Calculated properties

SCAN+rVV10 gives Sc₆S₅ in C2/m, monoclinic an average DOS within approximately ±0.4 eV of the Fermi level of 0.493 states/eV per atom.
PBEsol gives HfTaNbWSi2 in Cm an average DOS within approximately ±0.4 eV of the Fermi level of 0.633 states/eV per atom, a Voigt–Reuss–Hill shear modulus of 110.5 GPa, a Young's modulus E in the Hill approximation of 282.4 GPa, a mixing enthalpy with respect to Fmm2 HfTa₂WSi₂ and Fmm2 HfNb₂WSi₂ of -1.119 meV/atom, a Hill-averaged Poisson ratio of 0.278 and a longitudinal wave speed c_L in a polycrystal of 5.470 km s⁻¹.